Computed values

Al on the Hf sublattice paired with a missing O atom at the 180° ferroelectric domain wall on (010) in polar orthorhombic (Pca2₁) HfO2, sign change of the tetragonal order parameter at a locally Pbca wall, polar sheets in register, charge +1 defect at (x, y, z) = (0, 0, 0) and (-0.25, -0.25, -0.25) of the nonpolar parent cell, 3-fold O site, one such defect every 53 Å² of wall, O crosses the metal plane during wall migration / r²SCAN on r²SCAN+rVV10 geometries (remark: not checked against measurements; the defect partly reverses its neighbours; the defect changes its form as the wall passes; a layer can be half reversed, so the wall's places are only nominal; uncorrected for its images' field, which can attract the wall) / Eb (wall step through the defect, easier direction): 0.823 eV / energy barrier for the DW to step through the point defect, hard direction of motion: 0.901 eV / highest overall energy barrier for domain-wall motion past the defect in the easier direction: 1.122 eV / overall energy barrier for the domain wall to pass the defect, harder direction: 1.350 eV